Simulation summary

Within hybrid DFT (HSE06), Cs2SnF4I2 (I4/mmm, No. 139) (remark: doubtful) is found to have a hole mass (harmonic mean over directions) of 1.665 m_e.